With r²SCAN, we obtain for RaReO4 (I4_1/a) a volume of 18.1 Å³ per atom.